Calculated properties

transition-state theory on HSE06-D3(BJ)//r2SCAN+rVV10 predicts that the reaction O-H* + WF6 → O-WF5* + HF at a full inhibitor layer of bis(dimethylamino)dimethylsilane (bound by SiMe2(NMe2)2 + H* → SiC4H12N* + C2H7N; 2.1 per nm²), less one molecule per cell, on a-SiO2 with a surface OH coverage of 4.1 per nm² (lateral cell area 1.45 nm², under 10 Pa of gas) (remark: not checked against measurements; one patch of a glass that a learned potential made; the reference layer relaxed to a lower form; the slab has a lower form; with estimated vibrations) has an Arrhenius activation energy of the reaction from the adsorbed state at 400 °C of 1.05 eV, a log10[k(400 °C)/s⁻¹] for the adsorbed precursor state reacting of 3.3, a log10 of the rate constant of the reverse reaction in s⁻¹ at 400 °C of 11.0 and a base-10 logarithm of the reactive sticking coefficient, 400 °C of -9.3.
transition-state theory on ωB97M-V//r2SCAN+rVV10 gives the reaction SiMe3(NMe2) → SiC4H12N* + CH3* (SiMe3(NMe2) = (dimethylamino)trimethylsilane) on bare amorphous Al2O3 (1.11 nm² cell, gas at 10 Pa) (remark: r2SCAN+rVV10 missed its lab check on sticking probabilities; one patch of a glass that a learned potential made; with estimated vibrations) an Arrhenius activation energy of the reaction from the adsorbed state at 250 °C of 0.95 eV, a log10[k(250 °C)/s⁻¹] for the adsorbed precursor state reacting of 2.9, a log10 of the rate constant of the reverse reaction in s⁻¹ at 250 °C of -4.9 and a base-10 logarithm of the reactive sticking coefficient, 250 °C of 0.0.
transition-state theory on rev-vdW-DF2//r2SCAN+rVV10 gives the reaction Hf(NMe2)4 → C8H23HfN4* + H* (by C-H scission; Hf(NMe2)4 = tetrakis(dimethylamido)hafnium) at a full inhibitor layer of methanethiol (bound by MeSH → CH3S* + ½ H2; 6.3 per nm²), less one molecule per cell, on clean (0001) surface of ruthenium (lateral cell area 1.57 nm², under 10 Pa of gas) (remark: not checked against measurements; the inhibitors move aside, over an unknown barrier; with estimated vibrations) an Arrhenius activation energy of the reaction from the adsorbed state at 250 °C of 0.56 eV, a log10[k(250 °C)/s⁻¹] for the adsorbed precursor state reacting of 7.7, a log10 of the rate constant of the reverse reaction in s⁻¹ at 250 °C of 9.4 and a base-10 logarithm of the reactive sticking coefficient, 250 °C of -12.5.
transition-state theory on optB88-vdW//r2SCAN+rVV10 gives the reaction O-H* + RuCpEt(CO)2 → O-Ru(C5H5)(CO)2* + C2H6 (RuCpEt(CO)2 = dicarbonyl(cyclopentadienyl)(ethyl)ruthenium) on a-TiO2 with a surface OH coverage of 4.1 per nm² (lateral cell area 1.46 nm², under 10 Pa of gas) (remark: r2SCAN+rVV10 missed its lab check on sticking probabilities; one patch of a glass that a learned potential made) an Arrhenius activation energy of the reaction from the adsorbed state at 250 °C of 0.96 eV, a log10[k(250 °C)/s⁻¹] for the adsorbed precursor state reacting of 3.3, a log10 of the rate constant of the reverse reaction in s⁻¹ at 250 °C of -2.3 and a base-10 logarithm of the reactive sticking coefficient, 250 °C of -4.6.
transition-state theory on r2SCAN+rVV10 predicts that the reaction Ru(chd)(CO)3 → C9H7O3Ru* + H* (by C-H scission, on the surface's metal atoms; Ru(chd)(CO)3 = tricarbonyl(1,3-cyclohexadiene)ruthenium) at a full inhibitor layer of acetylacetone (enol) (bound by Hacac → C5H7O2* + ½ H2; 3.4 per nm²), less one molecule per cell, on TiN(100) (clean surface) (lateral cell area 1.78 nm², under 10 Pa of gas) (remark: not checked against measurements; from a constrained structure, not a true saddle; its electronic state is in doubt; with estimated vibrations) has an Arrhenius activation energy of the reaction from the adsorbed state at 250 °C of 1.76 eV, a log10(ν / s⁻¹) of the reaction out of the adsorbed state at 250 °C of 12.3 and a log10[k(250 °C)/s⁻¹] for the adsorbed precursor state reacting of -4.6.
transition-state theory on r2SCAN+rVV10 gives the reaction MoOCl4 → MoOCl3* + Cl* at a full inhibitor layer of butanethiol (bound by BuSH → C4H9* + S* + ½ H2; 2.7 per nm²), less one molecule per cell, on clean (110) surface of tungsten (lateral cell area 1.48 nm², under 10 Pa of gas) (remark: not checked against measurements; with estimated vibrations) an Arrhenius activation energy of the reaction from the adsorbed state at 400 °C of 0.15 eV, a log10(ν / s⁻¹) of the reaction out of the adsorbed state at 400 °C of 13.2, a log10[k(400 °C)/s⁻¹] for the adsorbed precursor state reacting of 12.1 and a log10(forward TOF / s⁻¹) at 400 °C, without the back reaction of 4.1.
transition-state theory on HSE06-D3(BJ)//r2SCAN+rVV10 gives the reaction O-H* + SiMe2(NMe2)2 → O-SiMe2(NMe2)* + HNMe2 (SiMe2(NMe2)2 = bis(dimethylamino)dimethylsilane) on Cu2O(100) model of the Cu native oxide, with 5.6 bridging OH sites per nm² (lateral cell area 1.43 nm², under 10 Pa of gas) (remark: r2SCAN+rVV10 missed its lab check on sticking probabilities) an Arrhenius activation energy of the reaction from the adsorbed state at 250 °C of 1.03 eV, a log10[k(250 °C)/s⁻¹] for the adsorbed precursor state reacting of 2.3, a log10 of the rate constant of the reverse reaction in s⁻¹ at 250 °C of -6.4 and a base-10 logarithm of the reactive sticking coefficient, 250 °C of -7.4.
transition-state theory on optB88-vdW//r2SCAN+rVV10 gives the reaction PCl3 → PCl2* + Cl* on a-HfO2 with a surface OH coverage of 6.7 per nm² (lateral cell area 1.19 nm², under 10 Pa of gas) (remark: r2SCAN+rVV10 missed its lab check on sticking probabilities; an unconfirmed saddle; one patch of a glass that a learned potential made; other bonds change too; with estimated vibrations) an Arrhenius activation energy of the reaction from the adsorbed state at 250 °C of 0.35 eV, a log10[k(250 °C)/s⁻¹] for the adsorbed precursor state reacting of 7.5, a log10 of the rate constant of the reverse reaction in s⁻¹ at 250 °C of -1.6 and a log10(forward TOF / s⁻¹) at 250 °C, without the back reaction of 2.9.
transition-state theory on r2SCAN+rVV10 predicts that the reaction Ru(tmm)(CO)3 → Ru(tmm)(CO)2* + CO (Ru(tmm)(CO)3 = tricarbonyl(trimethylenemethane)ruthenium) at a full inhibitor layer of benzotriazole (bound by benzotriazole + NH2* → C6H4N3* + NH3; 3.4 per nm²), less one molecule per cell, on amorphous Si3N4 surface with 4.3 NH2 nm⁻² and 4.3 NH nm⁻² (lateral cell area 1.16 nm², under 10 Pa of gas) (remark: not checked against measurements; an unconfirmed saddle; its edge-sharing tetrahedra may be unusually reactive; one patch of a glass that a learned potential made; the slab has a lower form; with estimated vibrations) has an Arrhenius activation energy of the reaction from the adsorbed state at 250 °C of 1.90 eV, a log10(ν / s⁻¹) of the reaction out of the adsorbed state at 250 °C of 13.5, a log10[k(250 °C)/s⁻¹] for the adsorbed precursor state reacting of -4.8, a log10 of the rate constant of the reverse reaction in s⁻¹ at 250 °C of 6.4 and a base-10 logarithm of the reactive sticking coefficient, 250 °C of -16.3.
transition-state theory on r2SCAN+rVV10 predicts that the reaction Hf(NMe2)4 → C8H23HfN4* + H* (by C-H scission; Hf(NMe2)4 = tetrakis(dimethylamido)hafnium) at a full inhibitor layer of acetic acid (bound by AcOH → C2H3O2* + ½ H2; 6.7 per nm²), less one molecule per cell, on clean (111) surface of copper (lateral cell area 1.48 nm², under 10 Pa of gas) (remark: not checked against measurements; with estimated vibrations) has an Arrhenius activation energy of the reaction from the adsorbed state at 250 °C of 1.11 eV, a log10(ν / s⁻¹) of the reaction out of the adsorbed state at 250 °C of 9.9, a log10[k(250 °C)/s⁻¹] for the adsorbed precursor state reacting of -0.8 and a base-10 logarithm of the reactive sticking coefficient, 250 °C of -12.4.
transition-state theory on rev-vdW-DF2//r2SCAN+rVV10 predicts that the reaction MoOF4 → MoOF3* + F* at a full inhibitor layer of acetylacetone (enol) (bound by Hacac → C5H7O2* + ½ H2; 3.3 per nm²) on clean (110) surface of molybdenum (lateral cell area 1.54 nm², under 10 Pa of gas) (remark: not checked against measurements; each molecule is taken to wait as the bound ion; from a constrained structure, not a true saddle; other bonds change too; the adsorbed precursor is ionized, so this holds only at about one per cell; the top may be a constrained point on the way into the layer; with estimated vibrations) has an Arrhenius activation energy of the reaction from the adsorbed state at 400 °C of 1.90 eV, a log10[k(400 °C)/s⁻¹] for the adsorbed precursor state reacting of -1.9 and a log10(forward TOF / s⁻¹) at 400 °C, without the back reaction of -6.6.
transition-state theory on HSE06-D3(BJ)//r2SCAN+rVV10 gives the reaction NH2* + aniline → NHPh* + NH3 on 2×1 reconstruction of Si(100) with one NH2 and one H coadsorbed on each dimer and NH2 at the same end of every dimer in a row (lateral cell area 1.18 nm², under 10 Pa of gas) (remark: r2SCAN+rVV10 missed its lab check on sticking probabilities; with estimated vibrations) an Arrhenius activation energy of the reaction from the adsorbed state at 250 °C of 1.38 eV, a log10[k(250 °C)/s⁻¹] for the adsorbed precursor state reacting of -1.9, a log10 of the rate constant of the reverse reaction in s⁻¹ at 250 °C of -0.3 and a base-10 logarithm of the reactive sticking coefficient, 250 °C of -12.8.
transition-state theory on rev-vdW-DF2//r2SCAN+rVV10 gives the reaction OH* + EtOH → OEt* + H2O (EtOH = ethanol) on amorphous MoO3 with 4.1 OH per nm² (a model of molybdenum's native oxide) (1.46 nm² cell, gas at 10 Pa) (remark: this method missed its lab check on sticking probabilities; one patch of a glass that a learned potential made) an Arrhenius activation energy of the reaction from the adsorbed state at 250 °C of 0.87 eV, a log10[k(250 °C)/s⁻¹] for the adsorbed precursor state reacting of 4.2 and a base-10 logarithm of the reactive sticking coefficient, 250 °C of -3.3.
transition-state theory on optB88-vdW//r2SCAN+rVV10 gives the reaction OH* + AcOH → OAc* + H2O (AcOH = acetic acid) on a-Ta2O5 with a surface OH coverage of 4.7 per nm² (lateral cell area 1.27 nm², under 10 Pa of gas) (remark: r2SCAN+rVV10 missed its lab check on sticking probabilities; an approximate top, which may be no true saddle; one patch of a glass that a learned potential made; the slab has a lower form; with estimated vibrations) an Arrhenius activation energy of the reaction from the adsorbed state at 250 °C of 0.33 eV, a log10[k(250 °C)/s⁻¹] for the adsorbed precursor state reacting of 9.2, a log10 of the rate constant of the reverse reaction in s⁻¹ at 250 °C of 12.6 and a base-10 logarithm of the reactive sticking coefficient, 250 °C of 0.0.
transition-state theory on r2SCAN+rVV10 predicts that the reaction MoCl5 → MoCl4* + Cl* at a full inhibitor layer of 3-hexyne (bound by hexyne → C6H9* + ½ H2; 3.4 per nm²) on clean (0001) surface of cobalt (lateral cell area 1.47 nm², under 10 Pa of gas) (remark: not checked against measurements; each molecule is taken to wait as the bound ion; from a constrained structure, not a true saddle; the adsorbed precursor is ionized, so this holds only at about one per cell; with estimated vibrations) has an Arrhenius activation energy of the reaction from the adsorbed state at 400 °C of 0.37 eV, a log10(ν / s⁻¹) of the reaction out of the adsorbed state at 400 °C of 12.1, a log10[k(400 °C)/s⁻¹] for the adsorbed precursor state reacting of 9.3 and a log10(forward TOF / s⁻¹) at 400 °C, without the back reaction of 4.1.
transition-state theory on rev-vdW-DF2//r2SCAN+rVV10 gives the reaction AsH3 → AsH2* + H* (with the H going to the surface's N or O, opening one of the surface's Si-N bonds) on amorphous Si2N2O (1.7 NH2/nm², 3.4 OH/nm², 3.4 NH/nm²) (lateral cell area 1.18 nm², under 10 Pa of gas) (remark: this method missed its lab check on sticking probabilities; its edge-sharing tetrahedra may be unusually reactive; one patch of a glass that a learned potential made; the slab has a lower form) an Arrhenius activation energy of the reaction from the adsorbed state at 250 °C of 1.75 eV, a log10[k(250 °C)/s⁻¹] for the adsorbed precursor state reacting of -5.4, a log10 of the rate constant of the reverse reaction in s⁻¹ at 250 °C of -2.1 and a log10(forward TOF / s⁻¹) at 250 °C, without the back reaction of -14.2.